* MoRh2 (Immm): r2SCAN-L density of states within about 0.2 eV of the Fermi level 1.111 states/eV per atom, mean Fermi velocity 3.764 10⁵ m/s
* ZrPdGeSi (Pmn21), on the lattice of ZrNiGeSi: DFT (PBEsol) density of states within about 0.2 eV of the Fermi level 0.259 states/eV per atom